Computed values

Crystal & Space group & System & Theory & Remark & Result \\
\hline
RbSc$_2$TlSe$_4$ & P$\bar{6}$m2 & lattice parameters set to RbY$_2$TlSe$_4$ values & WC & - & m$_e$* 1.03 m_e \\
PuSi & Pm$\bar{3}$m & - & DFT (LDA) & - & ΔH$_f$ -0.34 eV/atom \\
BaPb$_2$O$_3$ & C2/c & pressurized to 2 GPa & DFT-r2SCAN & - & V/N 20.8 A^3/atom \\
C$_6$H$_4$BCl$_3$N$_2$Se & C2/m & pressurized to 3 GPa & r2SCAN+rVV10 & - & m$_e$* 2.39 m_e \\
Li2V2SeTe3 & P3m1 & at 4 GPa & DFT-HSE06 & - & calculated direct band gap 0.398 eV \\
PbGeAs$_2$ & P$\bar{4}$m2 & - & PET-OMat-S (machine-learned potential) & without LO-TO splitting & highest Γ-point phonon frequency 227 cm^-1 \\
CaCu$_2$ZnO$_4$ & Pmmm & - & rev-vdW-DF2 & - & V/N 12.4 A^3/atom \\
TmCsTe2 & R-3m & on the lattice of TmTlTe2 & DFT-PBEsol & - & total magnetic moment per atom 0.44 Bohr magnetons per atom \\
C4H7BrINS2 & Cc & - & DFT-HSE06 & - & m$_e$* 3.67 m_e \\
Y$_2$CoPt$_3$Si$_4$ & P$\bar{4}$m2 & - & DFT-PBEsol & - & ΔH$_f$ -1.08 eV/atom \\
ordered Sn$_{0.5}$Ge$_{2.5}$C & Pmm2 & - & PET-OMat-S (machine-learned potential) & - & Hill-averaged shear modulus G$_H$ 56.02 GPa; aggregate Young's modulus Y (VRH) 137.3 GPa; ν$_H$ 0.225; calculated Vickers hardness (empirical relation) 8.459 GPa; longitudinal sound velocity v$_l$ (polycrystalline) 5.296 km s⁻¹; transverse wave speed c$_T$ in a polycrystalline solid 3.153 km s⁻¹ \\
InGa$_4$AlN$_6$ & Pmm2 & - & vdW-DF & doubtful: it includes the strain energy of another functional's geometry & ΔH$_f$ -0.62 eV/atom \\
Rh2Pt7 & Fmmm & - & DFT-r2SCAN & - & wavenumber of the lowest-lying optical phonon at the Brillouin zone centre (negative if imaginary) 99.67 cm^-1 \\
2H-barium nickelate & - & (0001)-plane biaxial strain: -2% & DFT-HSE06 & - & m$_e$* 1.24 m_e \\
Mg$_3$ZnIn$_2$P$_2$N$_8$ & P1 & - & TASK & - & calculated direct band gap 2.950 eV \\
MgTlO$_6$Br & P312 & - & DFT-r2SCAN & doubtful: two programs disagree under PBEsol & ρ$_{calc}$ 6.463 g/cm^3; nearest-neighbor distance averaged over all atoms 1.879 Å; average Br-site bond length (6 nearest neighbors) 1.801 Å \\